crystal & symmetry & case & theory & remark & result \\
\hline
extra Rh atom in borosilicate glass with four B to 15 Si & - & defect charge +3, EF at mid-gap, mean over cells (lowest-energy site in each) & r²SCAN & not checked against measurements; the glass is a bond-switching model & solution energy relative to bulk Rh 11.09 eV; insertion energy relative to an isolated Rh atom 5.68 eV \\
Re & P63/mmc & F bound to a monovacancy, relative to the vacancy-free host, F adjacent to 3 Re, HF as F source and H2 as by-product & RPBE on rescaled r2SCAN geometries & not checked against measurements & energy of solution ΔE_sol (ZPE not included) 4.70 eV; zero-point-corrected dissolution energy (zero-point term from r²SCAN) 4.65 eV \\
MoN & Pnma & phosphorus at an interstitial site, ground-state site, P source: PH3, by-product: H2 & r2SCAN+rVV10 on rescaled r2SCAN geometries & not checked against measurements; the defect's cell may have distorted, which slightly raises its energy; the small cell strains the interstitial, raising its energy & energy of solution ΔE_sol (ZPE not included) 4.50 eV; zero-point-corrected dissolution energy (zero-point term from r²SCAN) 4.35 eV \\
CNb & Fm-3m & gold at an interstitial site & PBEsol on r2SCAN geometries & not checked against measurements; the ideal crystal is unstable in this method; it pushes an atom of C off its site & solution energy of Au relative to bulk Au 8.37 eV \\
Ta atom inserted into amorphous In2O3 & - & defect charge +5, EF at mid-gap, mean over cells (lowest-energy site in each) & r²SCAN & not checked against measurements; a learned potential made the glass & solution energy relative to bulk Ta -9.34 eV; insertion energy relative to an isolated Ta atom -17.26 eV \\
MoP & P-6m2 & nitrogen at an interstitial site, favoured position for N, neighbours 1 P and 3 Mo, strong P relaxation off the ideal lattice, N supplied by N2 gas & r2SCAN+rVV10 on rescaled r2SCAN geometries & not checked against measurements & energy of solution ΔE_sol (ZPE not included) 2.45 eV; zero-point-corrected dissolution energy (zero-point term from r²SCAN) 2.50 eV \\
Y atom inserted into amorphous Si3N4 & - & defect charge +2, EF at mid-gap, mean over cells (lowest-energy site in each) & r2SCAN+rVV10 on r2SCAN geometries & not checked against measurements; a learned potential made the glass; the guest binds to a flaw of the glass in some cells; charge or spin leaves the guest in some cells; the glass settled further in some cells & solution energy relative to bulk Y -1.10 eV \\
Al2Au & Fm-3m & scandium dopant on an aluminum site, element-rich limits at μi = μi(pure element) or where a vacancy formation energy reaches zero, other compounds neglected & RPBE on r2SCAN geometries & not checked against measurements & dissolution energy of Sc from bulk Sc (Au-rich) -0.78 eV; dissolution energy of Sc from bulk Sc (Al-rich) -0.16 eV \\
non-crystalline La2Si2O7 & - & one H2O molecule, lowest-energy site in one cell, centered 1.25 Å from the nearest atom of the pristine glass, shortest contact H–O 1.49 Å & rev-vdW-DF2 on r2SCAN+rVV10 geometries & not checked against measurements; a learned potential made the glass; bonds of the glass change; for the intact gas, which may also react with the glass; counted from a lower form of the glass & binding energy of the dissolved species in the host (free gas as zero, negative if bound) -1.37 eV \\
an extra Zr atom in hydrogenated amorphous silicon nitride (SiN:H) with 20% H & - & charge +4, Fermi level at mid-gap, mean over cells' lowest sites & DD-PBE0 on r2SCAN geometries & not checked against measurements; the glass is a bond-switching model & insertion energy relative to an isolated Zr atom -2.23 eV \\
NTa2 & P-31m & scandium dopant on a tantalum site & optB86b-vdW on r2SCAN geometries & not checked against measurements & defect formation energy of dissolved Sc, chemical potentials fixed by bulk Sc and bulk Ta -0.88 eV \\
AlRh & Pm-3m & I bound to the Rh vacancy, I coordinated by 8 Al and 6 Rh, vacancy formation energy included, I from HI releasing H2, removed Rh referenced to elemental Rh & RPBE on rescaled r2SCAN geometries & not checked against measurements & energy of solution ΔE_sol (ZPE not included) 7.50 eV; zero-point-corrected dissolution energy (zero-point term from r²SCAN) 7.52 eV \\
WSi2 & I4/mmm & Sb on W's site, rich limits set by the pure elements or spontaneous vacancies, ignoring other compounds & PBEsol on r2SCAN geometries & not checked against measurements; may not be converged with the cell's size & dissolution energy of Sb from bulk Sb (W-rich) 6.80 eV; dissolution energy of Sb from bulk Sb (Si-rich) 5.46 eV \\
NbSi2 & P6222 & carbon at an interstitial site, energetically favored site, carbon surrounded by 4 Si, supplied by CH4 decomposition giving off H2 & r²SCAN & not checked against measurements & energy of solution ΔE_sol (ZPE not included) 4.12 eV; ZPE-corrected solution energy 3.54 eV \\
Al3Nb & I4/mmm & B bound to the Nb vacancy, B coordinated by 4 Al and 1 Nb, vacancy formation energy included, B from B2H6 releasing H2, removed Nb referenced to elemental Nb & r²SCAN & not checked against measurements; a site further from the vacancy may bind it more & energy of solution ΔE_sol (ZPE not included) 4.82 eV; ZPE-corrected solution energy 4.47 eV \\
Ta2C & P-3m1 & Ti on Ta's site, rich limits set by the pure elements or spontaneous vacancies, ignoring other compounds & PBEsol on r2SCAN geometries & not checked against measurements & dissolution energy of Ti from bulk Ti (Ta-rich) -0.10 eV; dissolution energy of Ti from bulk Ti (C-rich) -1.10 eV \\